Q: What does r2SCAN+rVV10 give for a slab model of the monoclinic ZrO2 (010) surface (P21/c, free-standing, 6 cation layers) (1-by-2 cell, both faces clean) (remark: not checked against measurements)?
A: The surface stress along the cell's 5.13 Å edge (positive if tensile) is 0.88 N/m, the surface stress perpendicular to the cell's 5.13 Å edge (positive if tensile) is 4.65 N/m and the magnitude of the shear surface stress along the cell's 5.13 Å edge is 0.49 N/m.